Relaxed structures from a DFT study of Be on Si's site at the C core of the basal 30° Shockley partial in SiC (P63mc)

They can include metastable forms and reference structures, such as a clean host or a free molecule. Learned potentials proposed many of the starting structures, and made any amorphous part.

The defect in the dipole's cell (BeC448Si447, charge -1, net moment 1 μB), relaxed in r2SCAN:
896
Lattice="19.1785 -20.1684 -0.681 18.2296 20.1684 0.7312 0 0 12.3107" pbc="T T T"
Si 20.816 -2.199 0.128
C 15.376 -0.334 0.062
C 17.269 -17.957 0.193
Si 20.833 -17.331 0.198
C 20.898 -5.353 0.239
Si 19.105 -4.728 0.226
C 19.053 -2.834 0.152
C 24.433 -2.8 0.182
Si 15.484 -2.218 0.184
Si 26.208 -2.137 0.194
C 15.551 -15.435 0.286
C 20.885 -15.44 0.251
Si 19.112 -14.808 0.261
C 19.14 -12.913 0.291
C 24.5 -12.925 0.315
Si 15.584 -12.288 0.325
Si 20.925 -12.288 0.292
C 15.593 -10.405 0.325
C 20.932 -10.397 0.302
Si 17.369 -9.771 0.302
Si 22.714 -9.762 0.323
C 17.363 -7.88 0.283
C 22.706 -7.86 0.316
Si 15.583 -7.259 0.298
Si 20.918 -7.243 0.282
C 15.564 -5.378 0.27
Si 13.782 -4.753 0.311
Si 24.473 -4.696 0.276
C 13.742 -2.869 0.274
C 13.805 -12.904 0.365
C 10.257 -10.391 0.43
C 26.287 -10.402 0.384
Si 12.037 -9.774 0.377
Si 28.071 -9.769 0.449
C 12.034 -7.895 0.358
Si 10.254 -7.286 0.424
Si 26.285 -7.211 0.391
C 10.249 -5.42 0.435
C 26.281 -5.299 0.357
Si 10.255 -2.345 0.385
C 28.067 -7.855 0.476
Si 8.479 -4.787 0.507
Si 29.895 -4.699 0.543
C 31.673 -5.351 0.597
C 8.481 -2.912 0.556
C 29.94 -2.801 0.603
Si 8.643 0.246 0.642
C 3.219 -2.844 0.673
Si 4.998 -2.219 0.661
Si 31.754 -2.192 0.69
C 5.062 -0.325 0.765
C 31.88 -0.297 0.838
Si 3.319 0.314 0.787
Si 35.421 0.321 0.84
Si 30.142 0.344 0.91
C 3.421 2.205 0.878
Si 7.048 2.79 0.944
C 8.839 2.117 0.997
C 30.202 2.242 1.025
Si 33.739 2.845 0.962
C 7.087 4.688 0.998
Si 5.303 5.34 0.966
Si 7.112 7.86 1.04
Si 28.479 2.972 1.141
Si 10.697 5.293 1.119
Si 32.017 5.375 1.07
C 10.689 7.211 1.122
C 12.493 4.678 1.249
C 28.49 4.827 1.163
Si 26.709 5.421 1.24
C 26.708 7.298 1.232
Si 12.472 7.848 1.201
Si 28.487 7.905 1.174
C 12.464 9.753 1.213
Si 24.927 10.4 1.231
C 24.929 12.281 1.229
Si 12.473 12.922 1.247
C 24.998 2.253 1.313
Si 12.513 2.772 1.333
C 23.182 4.753 1.319
Si 16.072 5.343 1.317
Si 21.402 5.372 1.338
C 16.051 7.243 1.278
C 21.384 7.264 1.307
Si 17.826 7.873 1.3
Si 23.153 7.897 1.284
C 17.818 9.764 1.291
C 23.149 9.777 1.267
Si 14.248 10.387 1.259
Si 19.596 10.398 1.293
C 14.253 12.29 1.282
C 19.604 12.292 1.302
Si 17.828 12.914 1.31
Si 23.16 12.91 1.275
C 17.853 14.805 1.342
C 23.175 14.792 1.308
Si 16.082 15.437 1.34
Si 21.411 15.432 1.343
Si 25.072 0.353 1.434
C 14.334 2.185 1.409
C 19.704 2.215 1.421
Si 17.911 2.833 1.415
Si 23.222 2.865 1.368
C 17.864 4.724 1.351
C 16.132 17.334 1.402
Si 17.923 17.964 1.421
C 23.343 -0.297 1.521
Si 19.801 0.32 1.524
C 18.001 19.859 1.5
C 18.054 -0.322 1.559
Si 14.436 0.29 1.578
C 19.929 -17.958 1.723
Si 18.166 -17.328 1.741
C 16.395 -2.848 1.724
C 21.731 -2.822 1.69
Si 18.147 -2.209 1.678
Si 23.5 -2.181 1.685
C 12.649 -0.356 1.671
C 18.214 -15.439 1.795
Si 16.446 -14.805 1.825
Si 21.792 -14.814 1.799
C 21.818 -12.915 1.829
Si 18.251 -12.289 1.835
C 18.26 -10.402 1.84
Si 20.039 -9.767 1.838
C 14.696 -7.883 1.847
C 20.031 -7.872 1.823
Si 18.248 -7.252 1.815
C 18.227 -5.365 1.777
C 23.582 -5.334 1.817
Si 16.441 -4.738 1.789
Si 21.782 -4.717 1.772
C 27.207 -2.721 1.814
Si 12.83 -2.234 1.804
C 16.47 -12.913 1.855
Si 12.924 -12.274 1.915
Si 23.606 -12.293 1.851
C 12.928 -10.399 1.908
C 23.609 -10.395 1.868
Si 14.703 -9.771 1.867
Si 25.394 -9.76 1.913
C 25.388 -7.847 1.919
Si 12.915 -7.267 1.885
Si 23.598 -7.23 1.86
C 12.898 -5.386 1.87
Si 27.191 -4.654 1.902
Si 9.364 -9.774 1.979
C 9.362 -7.901 1.969
Si 7.59 -7.276 2.029
Si 28.966 -7.225 2.033
Si 11.119 -4.766 1.958
C 11.074 -2.852 1.981
C 7.597 -5.403 2.057
C 28.976 -5.318 2.05
Si 5.839 -4.749 2.114
Si 7.662 -2.26 2.136
Si 29.051 -2.159 2.143
Si 32.582 -4.723 2.16
C 5.872 -2.856 2.176
C 32.632 -2.825 2.228
Si 2.348 -2.208 2.223
C 7.804 -0.368 2.229
Si 34.432 -2.201 2.269
C 2.415 -0.313 2.303
Si 0.665 0.32 2.322
Si 6.016 0.289 2.295
Si 27.635 0.55 2.346
C 34.52 -0.306 2.368
Si 32.762 0.329 2.403
Si 4.342 2.821 2.434
C 29.274 -0.293 2.455
C 6.119 2.177 2.451
C 32.844 2.219 2.497
C 4.392 4.715 2.49
Si 9.781 2.725 2.621
Si 31.092 2.861 2.566
C 9.789 4.647 2.625
C 31.124 4.75 2.615
Si 8.002 5.309 2.561
C 8.007 7.223 2.585
C 27.619 2.369 2.704
Si 29.369 5.419 2.694
C 29.376 7.296 2.705
Si 9.793 7.848 2.651
C 9.787 9.756 2.678
Si 11.57 10.391 2.743
Si 25.851 2.918 2.823
C 25.827 4.791 2.797
Si 13.392 5.323 2.789
Si 24.053 5.397 2.843
C 13.374 7.229 2.754
C 18.721 7.254 2.846
C 24.043 7.282 2.82
Si 15.153 7.862 2.805
Si 20.492 7.883 2.844
Si 25.817 7.904 2.778
C 15.144 9.758 2.804
C 20.486 9.77 2.83
C 25.815 9.777 2.762
Si 16.925 10.392 2.828
Si 22.262 10.403 2.811
C 11.569 12.3 2.771
C 16.932 12.291 2.843
C 22.268 12.291 2.816
Si 15.153 12.914 2.831
Si 20.496 12.915 2.843
C 11.604 2.134 2.884
C 22.356 2.23 2.926
Si 15.233 2.818 2.936
Si 20.574 2.847 2.946
C 15.19 4.711 2.857
C 20.527 4.736 2.888
Si 18.742 5.358 2.883
C 15.179 14.807 2.863
C 20.517 14.802 2.876
Si 18.75 15.436 2.892
C 26.054 -0.247 2.988
Si 22.445 0.335 3.04
C 17.037 2.205 2.965
C 18.795 17.33 2.95
C 15.403 -0.336 3.111
C 20.701 -0.311 3.083
Si 17.146 0.308 3.074
C 19.052 -2.834 3.231
Si 20.814 -2.198 3.207
C 17.269 -17.957 3.271
Si 20.836 -17.332 3.274
C 20.886 -15.441 3.328
Si 19.113 -14.809 3.338
C 15.565 -5.378 3.344
C 20.897 -5.354 3.318
Si 19.104 -4.728 3.304
C 13.746 -2.87 3.33
C 24.449 -2.787 3.258
Si 15.492 -2.222 3.25
Si 26.236 -2.117 3.278
Si 11.793 0.249 3.278
C 15.552 -15.434 3.363
C 13.806 -12.904 3.443
C 19.14 -12.913 3.369
C 24.499 -12.922 3.392
Si 15.585 -12.287 3.402
Si 20.925 -12.289 3.369
C 15.593 -10.405 3.4
C 20.932 -10.398 3.38
Si 17.369 -9.771 3.379
Si 22.714 -9.763 3.401
C 12.034 -7.895 3.436
C 17.363 -7.88 3.359
C 22.706 -7.862 3.394
Si 15.583 -7.26 3.375
Si 20.918 -7.243 3.36
C 26.283 -5.299 3.433
Si 13.784 -4.756 3.385
Si 24.479 -4.689 3.353
C 10.256 -10.39 3.509
C 26.288 -10.402 3.461
Si 12.037 -9.774 3.454
Si 28.071 -9.769 3.527
Si 10.254 -7.287 3.493
Si 26.286 -7.211 3.467
C 10.249 -5.42 3.505
C 28.067 -7.855 3.553
Si 8.479 -4.79 3.596
Si 29.894 -4.7 3.625
Si 10.233 -2.318 3.617
C 31.673 -5.351 3.675
C 8.475 -2.919 3.662
C 3.22 -2.844 3.746
C 29.936 -2.803 3.693
Si 5 -2.22 3.732
Si 31.748 -2.188 3.775
C 5.077 -0.325 3.809
Si 3.328 0.313 3.845
C 31.86 -0.293 3.934
Si 8.593 0.262 3.861
Si 35.423 0.321 3.919
Si 30.102 0.352 4.005
C 3.425 2.203 3.953
Si 7.037 2.803 4.028
Si 33.739 2.846 4.039
Si 5.301 5.343 4.045
C 8.81 2.139 4.089
C 30.204 2.24 4.109
C 7.081 4.697 4.077
Si 32.018 5.375 4.147
Si 7.112 7.86 4.119
C 10.218 -0.507 4.164
Si 28.474 2.928 4.228
C 28.485 4.803 4.245
Si 10.701 5.295 4.195
C 10.69 7.213 4.198
C 12.503 4.689 4.32
Si 26.711 5.416 4.318
C 26.709 7.295 4.31
Si 12.473 7.85 4.278
Si 28.487 7.907 4.252
C 12.465 9.754 4.291
C 23.15 9.777 4.345
Si 14.248 10.388 4.337
Si 24.927 10.401 4.308
C 24.93 12.282 4.307
Si 12.472 12.921 4.325
C 24.998 2.262 4.387
Si 12.535 2.792 4.415
Si 23.222 2.866 4.443
C 17.864 4.725 4.429
C 23.181 4.754 4.397
Si 16.073 5.345 4.397
Si 21.402 5.372 4.416
C 16.052 7.245 4.355
C 21.383 7.265 4.385
Si 17.826 7.874 4.378
Si 23.153 7.897 4.361
C 17.818 9.765 4.369
Si 19.596 10.398 4.371
C 14.253 12.291 4.359
C 19.604 12.292 4.381
Si 17.828 12.914 4.388
Si 23.16 12.91 4.351
C 17.853 14.804 4.421
C 23.175 14.793 4.382
Si 16.082 15.437 4.418
Si 21.412 15.432 4.419
Si 25.111 0.37 4.495
C 14.359 2.191 4.481
C 19.705 2.216 4.499
Si 17.913 2.833 4.496
C 16.133 17.333 4.48
Si 17.923 17.964 4.5
C 18.049 -0.32 4.639
C 23.363 -0.288 4.582
Si 14.539 0.294 4.644
Si 19.798 0.32 4.604
C 18.002 19.859 4.58
C 12.848 -0.366 4.721
C 19.932 -17.96 4.801
Si 18.167 -17.33 4.819
Si 21.784 -4.715 4.849
C 16.388 -2.845 4.802
C 21.735 -2.819 4.765
Si 18.144 -2.208 4.756
Si 23.505 -2.173 4.758
C 18.215 -15.44 4.872
Si 16.446 -14.805 4.903
Si 21.79 -14.811 4.877
C 16.47 -12.912 4.933
C 21.817 -12.913 4.907
Si 18.251 -12.289 4.913
Si 23.606 -12.294 4.93
C 18.259 -10.402 4.917
C 23.61 -10.395 4.947
Si 14.707 -9.776 4.945
Si 20.038 -9.767 4.916
C 14.706 -7.894 4.924
C 20.03 -7.872 4.901
Si 18.246 -7.251 4.893
Si 23.598 -7.23 4.935
C 12.93 -5.42 4.947
C 18.224 -5.365 4.855
C 23.584 -5.334 4.891
Si 16.437 -4.736 4.868
C 27.198 -2.731 4.895
Si 12.881 -2.255 4.882
Si 12.924 -12.273 4.992
C 12.929 -10.397 4.986
Si 25.394 -9.759 4.991
C 9.366 -7.89 5.049
C 25.389 -7.846 4.996
Si 12.931 -7.283 4.963
Si 11.158 -4.833 5.029
Si 27.189 -4.658 4.981
C 11.172 -3.006 5.039
Si 9.366 -9.769 5.058
Si 7.59 -7.275 5.109
Si 28.965 -7.226 5.111
C 7.592 -5.404 5.137
C 28.974 -5.321 5.129
Si 5.832 -4.753 5.193
Si 32.583 -4.724 5.237
Si 7.608 -2.247 5.216
Si 29.022 -2.148 5.222
C 5.846 -2.868 5.255
C 32.637 -2.828 5.304
Si 2.357 -2.208 5.302
Si 34.434 -2.201 5.345
C 7.619 -0.356 5.319
C 2.438 -0.313 5.38
C 34.526 -0.306 5.443
Si 0.675 0.318 5.399
Si 5.934 0.305 5.383
C 29.162 -0.262 5.515
Si 32.773 0.331 5.472
C 6.1 2.191 5.531
Si 4.335 2.832 5.514
C 32.848 2.221 5.574
Si 31.096 2.864 5.64
C 4.387 4.722 5.568
Si 8.006 5.309 5.638
Si 9.809 2.736 5.688
C 9.797 4.654 5.7
C 31.126 4.752 5.692
C 8.008 7.223 5.662
Si 9.794 7.848 5.729
C 27.59 2.373 5.778
Si 29.371 5.421 5.764
C 13.374 7.232 5.832
C 29.377 7.297 5.779
C 9.787 9.756 5.755
C 25.816 9.78 5.839
Si 11.57 10.391 5.821
C 11.57 12.3 5.849
C 10.258 -0.506 5.903
C 11.642 2.156 5.938
Si 25.836 2.929 5.898
C 15.19 4.715 5.937
C 25.821 4.798 5.876
Si 13.392 5.325 5.872
Si 24.049 5.401 5.921
C 18.721 7.255 5.924
C 24.042 7.285 5.898
Si 15.153 7.863 5.884
Si 20.492 7.883 5.922
Si 25.817 7.905 5.855
C 15.144 9.759 5.882
C 20.486 9.771 5.908
Si 16.925 10.392 5.906
Si 22.262 10.403 5.889
C 16.932 12.29 5.921
C 22.269 12.293 5.894
Si 15.153 12.913 5.908
Si 20.497 12.916 5.921
C 15.179 14.806 5.941
C 25.948 -0.284 6.044
C 17.039 2.208 6.046
C 22.36 2.23 6.003
Si 15.233 2.821 6.021
Si 20.576 2.846 6.024
C 20.527 4.736 5.966
Si 18.743 5.358 5.962
C 20.519 14.803 5.954
Si 18.752 15.436 5.97
C 18.799 17.331 6.028
Si 22.456 0.336 6.109
Si 27.589 0.554 6.14
C 15.42 -0.329 6.211
C 20.708 -0.311 6.159
Si 11.902 0.262 6.205
Si 17.152 0.311 6.168
C 17.269 -17.957 6.349
C 19.054 -2.833 6.308
C 24.432 -2.799 6.337
Si 15.493 -2.215 6.339
Si 20.816 -2.198 6.283
Si 26.208 -2.137 6.35
Si 20.836 -17.332 6.354
C 15.551 -15.435 6.441
C 20.886 -15.442 6.406
Si 19.113 -14.809 6.416
C 19.14 -12.913 6.447
Si 20.925 -12.289 6.447
C 17.363 -7.88 6.439
Si 20.918 -7.243 6.437
C 15.565 -5.377 6.425
C 20.898 -5.353 6.395
Si 19.105 -4.727 6.381
Si 24.473 -4.696 6.431
C 13.748 -2.865 6.428
C 13.805 -12.904 6.52
C 24.501 -12.925 6.47
Si 15.584 -12.287 6.481
C 15.593 -10.404 6.481
C 20.932 -10.398 6.458
C 26.288 -10.402 6.539
Si 12.037 -9.772 6.533
Si 17.369 -9.771 6.457
Si 22.714 -9.762 6.478
C 12.034 -7.892 6.514
C 22.707 -7.86 6.471
Si 15.583 -7.258 6.454
Si 26.285 -7.211 6.546
C 26.281 -5.299 6.512
Si 13.784 -4.747 6.467
Si 10.261 -2.301 6.512
C 10.258 -10.391 6.586
Si 28.071 -9.769 6.605
C 28.067 -7.855 6.631
Si 10.256 -7.278 6.58
C 10.254 -5.407 6.59
Si 8.485 -4.777 6.663
Si 29.895 -4.699 6.698
C 8.494 -2.901 6.707
C 31.673 -5.351 6.752
C 3.223 -2.843 6.83
C 29.94 -2.801 6.758
Si 5.005 -2.219 6.818
Si 31.753 -2.192 6.846
Si 8.688 0.255 6.763
C 5.079 -0.325 6.92
Si 3.33 0.313 6.942
C 31.879 -0.297 6.993
Si 35.421 0.321 6.996
C 3.425 2.204 7.034
Si 30.141 0.344 7.066
C 8.85 2.12 7.146
Si 7.06 2.788 7.097
Si 33.739 2.845 7.118
Si 5.306 5.338 7.121
C 30.202 2.242 7.181
C 7.089 4.687 7.153
Si 32.017 5.375 7.225
Si 7.113 7.86 7.196
Si 28.479 2.972 7.297
C 28.49 4.827 7.318
Si 10.7 5.294 7.277
C 10.689 7.214 7.277
Si 28.488 7.906 7.329
C 12.5 4.692 7.398
Si 26.709 5.421 7.395
C 16.051 7.245 7.434
C 26.708 7.298 7.388
Si 12.473 7.849 7.358
Si 23.153 7.897 7.439
C 12.465 9.754 7.369
C 17.818 9.765 7.447
C 23.15 9.777 7.423
Si 14.248 10.387 7.415
Si 19.596 10.398 7.448
Si 24.927 10.401 7.387
C 14.253 12.29 7.437
C 24.929 12.282 7.385
Si 12.473 12.921 7.403
Si 23.16 12.911 7.431
C 24.998 2.253 7.469
Si 12.512 2.783 7.507
Si 23.221 2.865 7.524
C 17.864 4.726 7.508
C 23.181 4.753 7.475
Si 16.072 5.345 7.477
Si 21.402 5.372 7.494
C 21.383 7.265 7.463
Si 17.826 7.873 7.456
C 19.604 12.292 7.458
Si 17.828 12.914 7.465
C 17.853 14.805 7.498
C 23.176 14.794 7.465
Si 16.082 15.437 7.496
Si 21.413 15.432 7.499
Si 25.072 0.353 7.59
C 14.346 2.195 7.559
C 19.706 2.216 7.578
Si 17.913 2.834 7.575
C 16.132 17.334 7.558
Si 17.923 17.964 7.577
C 18.06 -0.321 7.721
C 23.342 -0.297 7.678
Si 14.459 0.294 7.716
Si 19.804 0.32 7.684
C 18.001 19.859 7.655
C 21.731 -2.822 7.846
Si 18.148 -2.208 7.835
Si 23.5 -2.181 7.841
C 12.729 -0.336 7.778
C 19.93 -17.959 7.878
Si 18.166 -17.328 7.896
C 18.214 -15.439 7.95
C 18.227 -5.365 7.933
Si 16.441 -4.736 7.945
Si 21.782 -4.717 7.928
C 16.397 -2.846 7.881
Si 16.446 -14.805 7.98
Si 21.793 -14.815 7.954
C 16.471 -12.913 8.01
C 21.818 -12.915 7.984
Si 18.252 -12.289 7.99
Si 23.607 -12.293 8.006
C 18.26 -10.402 7.995
C 23.61 -10.395 8.024
Si 14.702 -9.769 8.023
Si 20.039 -9.767 7.993
C 14.695 -7.88 8.002
C 20.031 -7.871 7.978
Si 12.914 -7.259 8.04
Si 18.248 -7.251 7.97
Si 23.598 -7.23 8.015
C 12.896 -5.377 8.024
C 23.582 -5.334 7.972
C 27.207 -2.721 7.97
Si 12.841 -2.177 7.964
Si 12.924 -12.274 8.07
C 12.928 -10.398 8.063
Si 9.365 -9.772 8.133
Si 25.394 -9.76 8.068
C 9.363 -7.897 8.123
C 25.388 -7.847 8.074
Si 11.122 -4.738 8.112
Si 27.191 -4.654 8.058
C 11.079 -2.804 8.13
Si 7.592 -7.272 8.184
Si 28.966 -7.225 8.188
C 7.602 -5.397 8.211
C 28.976 -5.318 8.206
Si 5.844 -4.745 8.27
Si 32.582 -4.723 8.315
C 5.885 -2.851 8.332
Si 7.682 -2.251 8.292
Si 29.051 -2.159 8.299
C 32.632 -2.825 8.384
Si 2.35 -2.208 8.378
Si 34.432 -2.201 8.424
C 7.85 -0.36 8.38
Si 6.039 0.29 8.449
C 2.419 -0.313 8.456
C 34.52 -0.306 8.523
Si 0.667 0.319 8.476
Si 27.634 0.55 8.501
C 29.274 -0.293 8.61
Si 32.762 0.329 8.558
C 6.128 2.178 8.605
Si 4.347 2.82 8.589
C 4.394 4.714 8.645
C 32.844 2.219 8.652
Si 31.092 2.862 8.722
Si 8.006 5.309 8.715
C 8.006 7.224 8.74
Si 9.82 2.713 8.772
C 9.787 4.649 8.778
C 31.124 4.75 8.77
Si 29.369 5.419 8.85
Si 9.793 7.847 8.807
C 9.787 9.756 8.834
C 27.619 2.369 8.86
Si 13.388 5.321 8.948
C 13.374 7.23 8.912
C 29.376 7.296 8.86
Si 25.817 7.905 8.933
C 25.816 9.778 8.917
Si 11.57 10.39 8.899
C 11.57 12.3 8.927
C 11.602 2.143 9.01
Si 25.851 2.918 8.978
C 15.188 4.711 9.015
C 20.526 4.736 9.045
C 25.827 4.791 8.952
Si 18.742 5.358 9.04
Si 24.053 5.397 8.998
C 18.72 7.254 9.002
C 24.043 7.282 8.976
Si 15.151 7.862 8.962
Si 20.492 7.883 9
C 15.144 9.758 8.96
C 20.486 9.77 8.985
Si 16.924 10.392 8.983
Si 22.262 10.403 8.967
C 16.932 12.291 8.999
C 22.268 12.291 8.971
Si 15.153 12.914 8.986
Si 20.496 12.915 8.998
C 15.178 14.807 9.019
C 20.518 14.802 9.031
Si 18.751 15.436 9.047
C 26.054 -0.247 9.143
C 17.035 2.205 9.122
C 22.356 2.23 9.082
Si 15.227 2.814 9.093
Si 20.573 2.847 9.103
C 18.796 17.33 9.105
C 20.699 -0.311 9.242
Si 17.138 0.308 9.236
Si 22.444 0.335 9.197
C 15.4 -0.336 9.27
Be 12.062 0.358 9.274
C 17.269 -17.957 9.426
Si 20.836 -17.332 9.429
C 19.051 -2.834 9.389
C 24.449 -2.787 9.414
Si 15.487 -2.218 9.406
Si 20.813 -2.198 9.364
Si 26.236 -2.117 9.433
C 15.552 -15.434 9.518
C 20.887 -15.441 9.483
Si 19.113 -14.809 9.493
C 19.14 -12.913 9.524
C 24.498 -12.921 9.548
Si 20.925 -12.289 9.524
C 20.932 -10.398 9.535
Si 17.369 -9.771 9.534
C 17.363 -7.88 9.514
C 22.706 -7.862 9.549
Si 15.583 -7.258 9.531
Si 20.918 -7.243 9.516
C 15.565 -5.376 9.499
C 20.897 -5.353 9.474
Si 13.784 -4.747 9.538
Si 19.104 -4.727 9.46
Si 24.479 -4.689 9.508
C 13.745 -2.866 9.484
C 13.806 -12.904 9.598
Si 15.585 -12.287 9.557
C 15.593 -10.404 9.555
C 26.287 -10.402 9.617
Si 12.037 -9.772 9.609
Si 22.714 -9.763 9.556
C 12.035 -7.893 9.59
Si 10.256 -7.282 9.645
Si 26.286 -7.211 9.623
C 26.283 -5.299 9.588
C 10.257 -10.389 9.663
Si 28.071 -9.769 9.682
C 28.067 -7.855 9.708
C 10.253 -5.413 9.656
C 31.673 -5.351 9.83
Si 8.484 -4.784 9.751
Si 29.894 -4.7 9.781
C 8.486 -2.911 9.82
C 29.936 -2.803 9.848
Si 10.262 -2.306 9.799
C 3.222 -2.843 9.9
Si 5.004 -2.218 9.886
Si 31.748 -2.188 9.93
C 5.081 -0.323 9.958
Si 3.329 0.313 9.996
Si 8.586 0.296 10.038
C 31.86 -0.293 10.089
Si 35.423 0.321 10.073
C 3.426 2.204 10.107
Si 30.102 0.352 10.16
C 8.817 2.155 10.244
Si 7.04 2.809 10.182
Si 33.739 2.846 10.194
C 7.08 4.7 10.232
Si 5.3 5.345 10.2
C 30.204 2.24 10.265
Si 10.701 5.289 10.346
Si 32.018 5.375 10.302
Si 7.112 7.86 10.273
Si 28.474 2.928 10.383
C 28.486 4.803 10.4
C 10.689 7.211 10.354
Si 12.472 7.847 10.435
Si 28.487 7.908 10.407
C 12.464 9.752 10.447
C 24.998 2.262 10.543
Si 12.502 2.755 10.532
C 12.498 4.678 10.478
Si 26.711 5.416 10.473
C 16.051 7.243 10.512
C 21.384 7.265 10.54
C 26.709 7.295 10.465
Si 17.825 7.873 10.534
Si 23.153 7.897 10.516
C 17.818 9.764 10.524
C 23.15 9.777 10.5
Si 14.248 10.387 10.493
Si 19.596 10.398 10.526
Si 24.927 10.402 10.463
C 14.253 12.29 10.515
C 19.604 12.292 10.536
C 24.93 12.283 10.46
Si 12.472 12.921 10.481
Si 17.828 12.914 10.543
Si 23.16 12.911 10.505
C 23.176 14.794 10.536
C 10.067 -0.605 10.576
C 14.34 2.18 10.633
Si 23.222 2.866 10.599
C 17.862 4.724 10.586
C 23.181 4.754 10.552
Si 16.07 5.342 10.553
Si 21.402 5.372 10.571
C 17.853 14.804 10.576
Si 16.082 15.437 10.573
Si 21.413 15.433 10.573
C 16.133 17.333 10.635
C 23.363 -0.288 10.738
Si 25.112 0.37 10.65
C 19.702 2.215 10.656
Si 17.908 2.831 10.652
Si 17.923 17.964 10.654
C 18.002 19.859 10.734
C 18.039 -0.321 10.801
Si 14.47 0.277 10.782
Si 19.791 0.319 10.763
C 21.735 -2.82 10.921
Si 18.14 -2.208 10.913
Si 23.505 -2.173 10.913
C 12.777 -0.391 10.853
C 19.932 -17.959 10.956
Si 18.167 -17.329 10.974
C 18.214 -15.439 11.027
Si 21.788 -14.809 11.033
Si 18.246 -7.251 11.048
C 18.223 -5.364 11.011
C 23.584 -5.334 11.047
Si 16.435 -4.735 11.023
Si 21.784 -4.716 11.004
C 16.384 -2.844 10.96
Si 12.87 -2.242 11.03
Si 16.446 -14.805 11.058
C 16.47 -12.912 11.088
C 21.816 -12.912 11.062
Si 12.924 -12.273 11.147
Si 18.251 -12.289 11.068
Si 23.606 -12.293 11.085
C 12.929 -10.397 11.14
C 18.259 -10.402 11.072
C 23.61 -10.395 11.102
Si 14.708 -9.776 11.1
Si 20.038 -9.767 11.071
Si 25.394 -9.759 11.146
C 14.707 -7.896 11.079
C 20.03 -7.872 11.056
Si 12.933 -7.285 11.117
Si 23.598 -7.23 11.091
C 12.932 -5.423 11.1
Si 27.189 -4.658 11.136
C 27.198 -2.731 11.051
Si 9.366 -9.769 11.211
C 9.366 -7.89 11.2
C 25.389 -7.846 11.152
Si 11.16 -4.841 11.187
C 11.176 -3.024 11.214
Si 7.59 -7.276 11.262
Si 28.965 -7.226 11.266
C 7.591 -5.405 11.289
C 28.974 -5.321 11.284
Si 5.832 -4.752 11.347
Si 32.583 -4.724 11.392
C 5.846 -2.867 11.411
Si 7.608 -2.242 11.371
Si 29.022 -2.148 11.378
C 32.637 -2.828 11.459
Si 2.356 -2.208 11.455
Si 34.434 -2.201 11.5
C 2.436 -0.312 11.532
C 7.591 -0.345 11.489
Si 5.914 0.312 11.541
C 34.527 -0.306 11.598
Si 0.674 0.318 11.553
Si 32.774 0.331 11.627
C 29.162 -0.263 11.671
C 6.096 2.196 11.685
C 32.848 2.221 11.729
Si 4.332 2.836 11.669
C 4.385 4.724 11.723
Si 9.8 2.736 11.844
Si 31.096 2.864 11.796
C 31.126 4.752 11.847
Si 8.004 5.31 11.793
C 8.007 7.224 11.818
C 27.591 2.373 11.933
C 9.793 4.653 11.858
Si 29.371 5.422 11.919
C 29.377 7.297 11.934
Si 9.794 7.846 11.884
C 9.787 9.755 11.911
C 25.821 4.798 12.032
Si 13.385 5.313 12.022
C 13.372 7.225 11.99
Si 15.15 7.86 12.039
Si 25.817 7.905 12.01
C 15.143 9.757 12.037
C 25.816 9.78 11.994
Si 11.57 10.39 11.976
Si 22.262 10.403 12.044
C 11.569 12.3 12.004
C 22.269 12.293 12.048
C 10.196 -0.55 12.14
C 11.622 2.142 12.096
Si 25.836 2.929 12.053
C 15.185 4.706 12.093
C 20.528 4.735 12.121
Si 18.743 5.358 12.116
Si 24.05 5.401 12.076
C 18.721 7.254 12.079
C 24.042 7.285 12.053
Si 20.492 7.883 12.077
C 20.486 9.77 12.063
Si 16.924 10.391 12.061
C 16.932 12.29 12.076
Si 15.153 12.913 12.064
Si 20.497 12.916 12.075
C 15.179 14.806 12.096
C 20.519 14.803 12.108
Si 18.751 15.436 12.124
C 25.948 -0.284 12.199
C 17.028 2.204 12.202
C 22.359 2.23 12.159
Si 15.219 2.809 12.165
Si 20.575 2.846 12.179
C 18.798 17.331 12.183
C 20.707 -0.311 12.314
Si 11.85 0.246 12.302
Si 17.127 0.308 12.324
Si 22.455 0.335 12.264
Si 27.59 0.554 12.296
